Computed values

[AM05] TiS (P63/mmc), (11-20) surface, 11.2 Å film: electronic DOS in a window of about ±0.2 eV centered on the Fermi energy = 0.815 states/eV per atom
[GGA-PBEsol] (1 0 0)-oriented SnCu2Te3 surface (Imm2), t_film = 4.3 Å (remark: doubtful: this method may have relaxed the cell to another structure than the given one): electronic DOS in a window of about ±0.2 eV centered on the Fermi energy = 0.217 states/eV per atom
[BEEF-vdW] (0 0 1)-oriented oP10-CrB4 surface, t_film = 7.1 Å: electronic DOS in a window of about ±0.2 eV centered on the Fermi energy = 0.341 states/eV per atom, spin polarization near the Fermi level = -13.92 %, largest local spin magnetic moment μ_spin = 0.918 Bohr magnetons
[HSE] (1 0 0)-oriented In2Ti5Sb surface (I4/mmm), t_film = 10.4 Å: electronic DOS in a window of about ±0.2 eV centered on the Fermi energy = 0.609 states/eV per atom
[HISS] (1 1 0)-oriented Ni2PtCoFe2 surface (P4mm), t_film = 3.6 Å: electronic DOS in a window of about ±0.2 eV centered on the Fermi energy = 0.248 states/eV per atom, spin polarization near the Fermi level = -12.07 %, largest local spin magnetic moment μ_spin = 3.385 Bohr magnetons
[GGA-PBEsol] (0001)-oriented Mo3BaSe3 surface (P63/m), t_film = 11.2 Å: electronic DOS in a window of about ±0.2 eV centered on the Fermi energy = 0.628 states/eV per atom
[GGA-PBEsol] (1 0 0)-oriented InPtRh2 surface (I4/mmm), t_film = 8.0 Å: electronic DOS in a window of about ±0.2 eV centered on the Fermi energy = 1.267 states/eV per atom
[optB88-vdW] Ir4RuW5 (P4/mmm): electronic DOS in a window of about ±0.2 eV centered on the Fermi energy = 0.590 states/eV per atom
[BEEF-vdW] CoRuZrSc (F-43m): electronic DOS in a window of about ±0.2 eV centered on the Fermi energy = 0.514 states/eV per atom, average vF = 3.414 10⁵ m/s
[OFR2] (1 1 0)-oriented Ni2Nb3 surface (I4/mmm), t_film = 9.0 Å: electronic DOS in a window of about ±0.2 eV centered on the Fermi energy = 1.158 states/eV per atom
[HSE] (11-20)-oriented Sc4ZnC2Bi surface (P-6m2), t_film = 5.0 Å: electronic DOS in a window of about ±0.2 eV centered on the Fermi energy = 0.342 states/eV per atom
[r2SCAN+rVV10] (1 1 0)-oriented PdScMg2 surface (F-43m), t_film = 9.4 Å: electronic DOS in a window of about ±0.2 eV centered on the Fermi energy = 0.763 states/eV per atom